{"compound": "non-crystalline In-Ga oxide of metal composition In:Ga = 1:5", "system": "O atom (bonded to 3 Ga; 3.05 Å from the defect) at an O vacancy holding one H (charge -1; as H on metal; the missing O was bonded to 1 In and 2 Ga; nearest metals Ga at 1.7 Å, In at 1.9 Å, Ga at 2.1 Å, Ga at 3.1 Å and Ga at 3.6 Å)", "method": "DFT (r2SCAN)", "remark": "such values missed their lab check; a learned potential made the glass; metals trap two of the electrons, and in HSE06 such forms are almost never as stable as charge +1", "¹⁷O quadrupolar coupling constant C_Q [MHz]": 5.43, "asymmetry parameter of the nuclear quadrupole interaction": 0.60}
{"compound": "amorphous In-Ga-Zn oxide (In:Ga:Zn = 3:2:1)", "system": "O atom (bonded to 3 In; 3.74 Å from the defect) at interstitial H (charge +1; as a hydroxyl; nearest metals Zn at 2.3 Å, Ga at 2.4 Å, In at 2.6 Å, Ga at 3.0 Å and In at 3.0 Å)", "method": "DFT (r2SCAN)", "remark": "such values missed their lab check; a learned potential made the glass", "¹⁷O quadrupolar coupling constant C_Q [MHz]": 6.00, "asymmetry parameter of the nuclear quadrupole interaction": 0.16}
{"compound": "amorphous 2:1:3 indium-gallium-zinc oxide", "system": "O atom (bonded to 1 Ga and 3 Zn at 1.94 to 2.24 Å), defect-free, melt-quenched sample 5", "method": "DFT (r2SCAN)", "remark": "such values missed their lab check; a learned potential made the glass", "¹⁷O quadrupolar coupling constant C_Q [MHz]": 2.73, "asymmetry parameter of the nuclear quadrupole interaction": 0.07}